The reaction OctSH → C8H17S* + H* (by S-H scission, opening one of the surface's Si-O bonds; OctSH = 1-octanethiol) on methyl-terminated amorphous SiO₂ with residual OH (2.8 Si-CH₃ and 1.4 OH per nm²), a model of SiOCH (2.90 nm² supercell) was studied in HSE06-D3(BJ)//r²SCAN+rVV10 (remark: r2SCAN+rVV10 missed its lab check on barriers; one patch of a glass that a learned potential made; the slab may have a lower form), where its activation energy Ea referenced to the adsorbed state equals 1.42 eV and its apparent activation energy relative to the separated reactants equals 0.41 eV.
The etch step F2(g) → F (on a further Ge and a further Si) + F (on a further Si), with the surface's Ge-Si parted (the first reaction of F2 near the Si-Ge back bond of (*Ge)SiF3; once the site has reacted with 2 F2; Ge in place of three of the site's Si neighbours) on Si(100)-(2×1):F with one F on each dimer atom (1.18 nm² surface cell) was studied in r²SCAN+rVV10 (remark: this method missed its lab check on barriers; a lower path may exist; another bond may react more easily; the saddle may be that of another motion), where its activation energy Ea, referenced to the adsorbed state equals 0.12 eV, its ETS relative to the separated reactants equals -0.05 eV, its reverse activation energy equals 5.95 eV and its effective activation energy Ea,eff (largest uphill climb from any state to a later one) equals 0.12 eV.